rev-vdW-DF2 predicts that the band of the O-H stretch of weakly hydrogen-bonded OH bonded to Si (the higher in wavenumber of 2 such; one mode per cell) at the reacting site before the step O-MoCl4* + H2O → O-MoCl3(OH)* + HCl (earlier: MoCl5 binds at O-H and loses Cl as HCl) on α-cristobalite SiO2(101) with 4.9 single silanols per nm² (1.6 nm² cell) has an average length of the bonds undergoing the stretching vibration of 0.981 Å.
GGA-PBEsol predicts that the band of the Ge-Si stretch of SiH2 bonded to C and Ge (one mode per cell) at the reacting site after the step SiH3CH3(g) → SiH2CH3* + H* (at neighbouring atoms of two dimers in one row (bare Si and bare Ge)) on clean Si(001)-2×1 (2.4 nm² cell) (remark: the product may have lower forms) has an average length of the bonds undergoing the stretching vibration of 2.378 Å.